First-principles data

We ran DFT-HSE06 on the neutral V$_{Sc}$ defect (next to 4 Pt and 12 Zn) in Sc$_{3}$Pt$_{2}$Zn$_{9}$ (#12) (28-atom cell, from the pure elements) (remark: doubtful: it includes the strain energy of another functional's geometry) and found that its E$_{form}$ is 2.32 eV. We ran DFT-r2SCAN on the neutral V$_{Sn}$ defect in LiScPdSn (#216) (32-atom cell, from the pure elements) and found that its E$_{form}$ is 3.91 eV. We ran LAK on the neutral Si$_{In}$ defect in a sheet of InSiS$_{3}$ (30-atom cell, from the pure elements) (remark: doubtful: it includes the strain energy of another functional's geometry) and found that its E$_{form}$ is 1.70 eV. We ran DFT (LDA) on a neutral In-on-N antisite in Mg6In2N (Fm-3m) (72-atom cell, from the pure elements) (remark: doubtful: it includes the strain energy of another functional's geometry) and found that its E$_{form}$ is 3.39 eV. We ran vdW-DF-cx on the neutral V$_{Al}$ defect (site 4 of 5) in La$_{2}$AgAl$_{7}$ (#99) (40-atom cell, from the pure elements) (remark: doubtful: it includes the strain energy of another functional's geometry) and found that its E$_{form}$ is 1.03 eV. When the neutral Ti$_{Sn}$ defect (site 2 of 3) in TiSn$_{3}$S$_{2}$Se$_{6}$ (#156) (36-atom cell, from the pure elements) is calculated with rVV10, the E$_{form}$ is -1.97 eV. When the neutral Al$_{Ir}$ defect in LaIr$_{2}$Al$_{3}$ (#63) (24-atom cell, from the pure elements) is calculated with PET-MAD-S 1.6 (machine-learned potential), the E$_{form}$ is 1.35 eV. When the neutral Ca$_{Al}$ defect in Ca$_{5}$Mg$_{4}$Al (#123) (40-atom cell, from the pure elements) is calculated with r²SCAN+D3(BJ), the E$_{form}$ is 0.65 eV. We ran PET-OMat-S (machine-learned potential) on the neutral P$_{i}$ defect in In$_{2}$Al$_{5}$P$_{5}$As$_{2}$ (#160) (42-atom cell, from the pure elements) and found that its E$_{form}$ is 2.49 eV. When the neutral Pb$_{Cd}$ defect (next to 2 Se and 2 Te) in PbCd$_{3}$Se$_{3}$Te (#25) (32-atom cell, from the pure elements) is calculated with PET-OMat-S (machine-learned potential), the E$_{form}$ is 0.71 eV. When the neutral In$_{As}$ defect in zinc blende InAs (32-atom cell, As-rich) is calculated with DFT-PBEsol (remark: doubtful), the E$_{form}$ is 2.26 eV. When the neutral V$_{Ta}$ defect (next to 6 P) in TaNb$_{2}$AsP$_{2}$ (#44) (48-atom cell, from the pure elements) is calculated with SevenNet-0+D3(BJ) (machine-learned potential), the E$_{form}$ is 2.55 eV.